Calculated properties

We ran TM on the Irᵢ⁰ defect in F6 Ir1 Na2 (P-31m) (27-atom simulation cell) and found that its cell spin magnetic moment is 0.001 μ_B and its maximum local spin moment is 0.000 μ_B.
When the Sn_Na⁰ defect (site 2 of 2) in Cd1 Cl6 Na2 Sn1 (R3) (30-atom simulation cell) is calculated with MS0 (remark: doubtful), the cell spin magnetic moment is 1 μ_B.
We ran WC on the Ru_Mg defect in B4 Mg1 (Pnma) (1/8 substitution) (remark: doubtful: the moment doesn't fit the electron count, so bands are partly filled on this k-mesh) and found that its cell spin magnetic moment is 0.889 μ_B and its maximum local spin moment is 0.669 μ_B.
We ran r²SCAN on the Zn_Bi⁰ defect (site 1 of 2) in Bi2 Mn1 O6 Zn1 (R3) (30-atom simulation cell) and found that its cell spin magnetic moment is 8 μ_B and its maximum local spin moment is 2.626 μ_B.
When the Cd_Li defect in K5 Li1 Sb2 (R-3m) (1/4 substitution) is calculated with PBEsol (remark: doubtful), the cell spin magnetic moment is 0.250 μ_B and the maximum local spin moment is 0.014 μ_B.
We ran HSE06 on the Ta_Ru defect in Co1 O6 Ru1 Sr3 (R-3c) (1/4 substitution) and found that its cell spin magnetic moment is 17 μ_B and its maximum local spin moment is 2.707 μ_B.
When the Vac_O⁰ defect (site 8 of 8) in Hf1 O8 Ti2 V1 (Cm) (36-atom simulation cell) is calculated with PBEsol+U, the cell spin magnetic moment is 5 μ_B and the maximum local spin moment is 1.838 μ_B.
When the Mn_Li defect in As1 K1 Li2 (Pmmn) (1/32 substitution) is calculated with r2SCAN+rVV10 (remark: doubtful: the moment doesn't fit the electron count, so bands are partly filled on this k-mesh), the cell spin magnetic moment is 4.25 μ_B and the maximum local spin moment is 4.014 μ_B.
We ran PBEsol on Hg substituting for Cu in Cu2CoSnSe4 (I-42m) (1 in 8) (remark: doubtful) and found that its cell spin magnetic moment is 0.000 μ_B and its maximum local spin moment is 1.785 μ_B.
We ran optB88-vdW on the V_As⁰ defect (site 2 of 2) in Al5 As2 Ga1 Sb4 (P3m1) (48-atom simulation cell) (remark: doubtful: the moment doesn't fit the electron count, so bands are partly filled on this k-mesh) and found that its cell spin magnetic moment is 0.680 μ_B and its maximum local spin moment is 0.036 μ_B.
When vanadium substituting for Mo in gamma-Na₂MoO₄ (1/4 substitution) is calculated with r²SCAN, the cell spin magnetic moment is 1 μ_B and the maximum local spin moment is 0.241 μ_B.
When the Ta_Ca defect in brownmillerite-type Ca₂Al₂O₅ (1/8 substitution) is calculated with r²SCAN, the cell spin magnetic moment is 1 μ_B and the maximum local spin moment is 0.412 μ_B.
We ran GAM on Nb substituting for Al (6-fold site) in theta-Al2O3 (C2/m) (1 in 12) and found that its cell spin magnetic moment is 2 μ_B.
When the Te_Cl defect in C1 Cl1 La2 N3 (Cmmm) (1/4 substitution) is calculated with LDA (remark: doubtful), the cell spin magnetic moment is 0.071 μ_B and the maximum local spin moment is 0.017 μ_B.
We ran PBEsol on In substituting for Si in Mg2SiO4 (P-3m1) (1 in 6) and found that its cell spin magnetic moment is 0.995 μ_B and its maximum local spin moment is 0.159 μ_B.
When vanadium substituting for Si in beta-NaFeO2-type MgSiN₂ (1/8 substitution) is calculated with r2SCAN+SOC, the cell spin magnetic moment is 1 μ_B, the maximum local spin moment is 0.953 μ_B and the largest orbital moment magnitude on any atom is 0.014 μ_B.
We ran r2SCAN+D3(BJ) on the W_La defect in 3R-LaCuO₂ (1/8 substitution) and found that its cell spin magnetic moment is 3 μ_B and its maximum local spin moment is 1.751 μ_B.
When the Fe_Al defect in chalcopyrite AgAlTe₂ (1/8 substitution) is calculated with TASK, the cell spin magnetic moment is 4.999 μ_B and the maximum local spin moment is 3.763 μ_B.
When the V_Co⁰ defect (site 3 of 4) in Co8 Mo1 Nb1 Ta2 (P3m1) (36-atom simulation cell) is calculated with r²SCAN (remark: doubtful: two programs disagree under PBEsol), the cell spin magnetic moment is 41.59 μ_B.
When C substituting for Ni in Ni2SiO4 (Fd-3m) (1 in 16) is calculated with PBEsol, the cell spin magnetic moment is 30 μ_B and the maximum local spin moment is 1.590 μ_B.
We ran LDA on Ta substituting for Ga in hexagonal InGaO3 (P63/mmc) (1 in 6) (remark: doubtful) and found that its cell spin magnetic moment is 0.002 μ_B and its maximum local spin moment is 0.001 μ_B.
When the N_O defect (site 7 of 8) in O2 Si1 (P1) (1/16 substitution) is calculated with PBEsol, the cell spin magnetic moment is 1 μ_B and the maximum local spin moment is 0.283 μ_B.
When Sn substituting for Al in Ca4Al6O13 (I-43m) (1 in 12) is calculated with HLE16, the cell spin magnetic moment is 0.999 μ_B and the maximum local spin moment is 0.339 μ_B.
When the N_O defect (site 1 of 3) in O7 V3 (Pmmn) (1/28 substitution) is calculated with r2SCAN+rVV10, the cell spin magnetic moment is 3 μ_B and the maximum local spin moment is 0.632 μ_B.